Simulation summary

Task: estimate the SG4 result for ordered ZnSe$_{0.5}$Te$_{0.5}$ (I$\bar{4}$2d).
Answer: bulk modulus 57 GPa

Q: What does PBEsol give for Er replacing Sn in chalcopyrite zinc tin diphosphide (1/8 substitution)?
A: The a is 5.604 angstrom, the cell parameter along the c axis is 11.46 angstrom, the mean distance between the dopant and its 4 nearest neighbours is 2.666 angstrom and the relative change in volume per atom is 0.965 %.

Q: What does WC give for a (0 1 0) slab of cesium strontium zinc selenide (Cs$_2$SrZn$_2$Se$_4$) (C2/m) (8.4 Å thick layer)?
A: The E$_{vac}$ − E$_{VBM}$ is 4.13 eV.

Task: estimate the HSE06 result for corundum-type V$_2$O$_3$ (R$\bar{3}$c).
Answer: net spin moment 0.80 μ_B/atom

Task: estimate the r²SCAN result for Fe-site Al ($\mathrm{Al_{Fe}}$) in V$_3$Fe intermetallic (Pm$\bar{3}$n) (1-in-8 replacement).
Answer: energy of substitution -0.47 eV

Q: What does PBEsol give for the (100) surface of YMn2Ge2 (I4/mmm) (3.9 Å film)?
A: The mean nearest-neighbour (NN) spacing is 2.491 angstrom, the vertical distance between the film's topmost and bottommost nuclei is 2.648 angstrom and the shortest interatomic distance is 2.381 angstrom.

Q: What does PET-OMat-S (machine-learned potential) give for Ba$_2$PN$_3$ (Cmcm)?
A: The polycrystalline shear modulus in the Voigt-Reuss-Hill approximation is 40.29 GPa, the E$_{VRH}$ is 103.8 GPa, the Poisson's ratio (Hill) is 0.288, the longitudinal wave velocity of the polycrystalline aggregate is 4.999 km/s, the speed of sound (shear waves, polycrystal) is 2.726 km/s and the Debye temperature (elastic) is 347.0 K.

Q: What does PBEsol give for Ag2HgSiOTe3 (Cm)?
A: The calculated energy gap is 0.22 eV.

Task: estimate the r²SCAN result for a (1 1 0) slab of Ti$_2$MoAu intermetallic (Fm$\bar{3}$m) (11.1 Å thick layer).
Answer: surface energy σ 2.08 J/m^2

Task: estimate the PBEsol result for the (100) surface of YMn2Si2 (I4/mmm) (5.8 Å film).
Answer: mean nearest-neighbour (NN) spacing 2.437 angstrom, vertical distance between the film's topmost and bottommost nuclei 3.862 angstrom and shortest interatomic distance 2.289 angstrom

Task: estimate the r2SCAN+D3(BJ) result for a neutral N vacancy (next to 1 Al, 2 Ga and 1 Sc) in Sc2GaAlN4 (Pm) (32-atom cell).
Answer: net spin magnetization integrated over the cell 1 Bohr magnetons and largest local magnetic moment (spin contribution) 0.090 Bohr magnetons

Q: What does HSE06 give for a (10$\bar{1}$0) slab of Sr$_2$NiCu intermetallic (P6$_3$/mmc) (7.2 Å thick layer) (remark: doubtful: it includes the strain energy of another functional's geometry)?
A: The surface energy σ is 0.72 J/m^2.